Computed values

pristine (111) facet of Ni, ordered monolayer of the sulfonic acid C8H18O3S (R-SO3H → RSO3* + ½ H2, R = octyl); optB88-vdW on rev-vdW-DF2 geometries (remark: this kind of calculation missed its lab check); optimal packing density among 3.21, 3.85 and 4.81 (lowest energy per molecule) 4.81 molecules/nm²
clean rutile GeO2(110), ordered monolayer of C6H6O (R-OH → RO* + H*, R = phenyl, H* on a surface anion); r2SCAN+rVV10 on rev-vdW-DF2 geometries (remark: this kind of calculation missed its lab check; sensitive to the slab's thickness; at one density or more, protons moved, so the layer isn't quite the equation's product); optimal packing density among 2.8, 3.74 and 4.2 (lowest energy per molecule) 2.80 molecules/nm²